Computed values

We ran r2SCAN on RaBi2O6 in P-31m and found that its valence-band separation E_v1 − E_v2 is 0.00 eV. When C8H9BrN2O4 in P-1 is calculated with r²SCAN+rVV10, the valence-band separation E_v1 − E_v2 is 0.21 eV. When AcBa2SbO6 in C2/m is calculated with r2SCAN, the valence-band separation E_v1 − E_v2 is 0.02 eV. We ran r2SCAN on TiRh2Na2O6 in C2/m and found that its valence-band separation E_v1 − E_v2 is 0.10 eV. When CsSrAsSe4 in P21/m is calculated with r²SCAN+rVV10, the valence-band separation E_v1 − E_v2 is 0.00 eV. When K3NaTl2Br6 in C2/m is calculated with r²SCAN+rVV10, the valence-band separation E_v1 − E_v2 is 0.00 eV. We ran r2SCAN on HfCaGeO5 in C2/c and found that its valence-band separation E_v1 − E_v2 is 0.06 eV. When AlAg2BS4 in I-4 is calculated with r2SCAN, the valence-band separation E_v1 − E_v2 is 0.37 eV. When Ca5BaTe6 in C2/m is calculated with r²SCAN+rVV10, the valence-band separation E_v1 − E_v2 is 0.00 eV. When PbBa4S5 in I4 is calculated with r²SCAN+rVV10, the valence-band separation E_v1 − E_v2 is 0.37 eV. We ran r²SCAN+rVV10 on NaK5I6 in C2/m and found that its valence-band separation E_v1 − E_v2 is 0.00 eV. When C4H13Na5O16P2 in C2/c is calculated with r²SCAN+rVV10, the valence-band separation E_v1 − E_v2 is 0.00 eV.